DFT results

| formula | system | method | remark | lg of the substrate-to-substrate uptake rate ratio, Cu(111) divided by SiO2, T = 250 °C | lg of the substrate-to-substrate uptake rate ratio, Cu(111) divided by SiO2, T = 350 °C |
|---|---|---|---|---|---|
| clean Cu(111) compared with amorphous SiO2 with an OH density of 4.1 nm⁻² | initial uptake of Hf(NO3)4 with no inhibitor, precursor partial pressure 10 Pa | transition-state theory on optB88-vdW//r²SCAN+rVV10 (no better than guessing on published processes) | r2SCAN+rVV10 missed its lab check on sticking probabilities; first steps on ideal surfaces, not a film's selectivity; one patch of a glass that a learned potential made; the slab has a lower form; this approach missed its lab check on selectivity; uptake on Cu(111) may be too high | 2.4 | 3.0 |